Computed values

DFT-r2SCAN run on tetragonal Rh₅SnGe (space group P4/mmm, no. 123) finished: formation enthalpy = -0.27 eV per atom
DFT-r2SCAN run on triclinic Li₂CeAlH₈ (space group P1̄, no. 2) finished: formation enthalpy = -0.36 eV per atom
DFT-r2SCAN run on PuRh2Au (space group P4/mmm) finished: formation enthalpy = -0.53 eV per atom
DFT-r2SCAN run on orthorhombic NaBaNdSi₃O₉ (space group P2₁2₁2₁, no. 19) finished: formation enthalpy = -3.17 eV per atom
DFT-r2SCAN run on La7Ge3 (space group P63mc) finished: formation enthalpy = -0.70 eV per atom
DFT-r2SCAN run on monoclinic ZrMn₁₀Si₂ (space group P2₁, no. 4) finished: formation enthalpy = -0.19 eV per atom
r2SCAN+rVV10 run on monoclinic K₃PaGe₂Te₆ (space group C2/m, no. 12) finished: formation enthalpy = -0.83 eV per atom
r2SCAN+rVV10 run on La3NSe2 (space group C2/c) finished: formation enthalpy = -1.97 eV per atom
r2SCAN+rVV10 run on orthorhombic CsCeCdS₃ (space group Cmcm, no. 63) finished: formation enthalpy = -1.68 eV per atom
r2SCAN+rVV10 run on triclinic CsBiCl₁₄ (space group P1, no. 1) finished: formation enthalpy = -0.69 eV per atom
DFT-r2SCAN run on rhombohedral HfCu₄ZnAl₂ (space group R3̄m, no. 166) finished: formation enthalpy = -0.23 eV per atom
DFT-r2SCAN run on LaRuGe (space group I4/mmm) finished: formation enthalpy = -0.75 eV per atom
DFT-r2SCAN run on orthorhombic Sr₂AgSn₃ (space group Pmm2, no. 25) finished: formation enthalpy = -0.55 eV per atom
r2SCAN+rVV10 run on C14H11NO2 (space group P-1) finished: formation enthalpy = -0.10 eV per atom
DFT-r2SCAN run on tetragonal Pt₃AuZn₈ (space group I4/mmm, no. 139) finished: formation enthalpy = -0.35 eV per atom
DFT-r2SCAN run on orthorhombic SrLaAgAu (space group Amm2, no. 38) finished: formation enthalpy = -0.55 eV per atom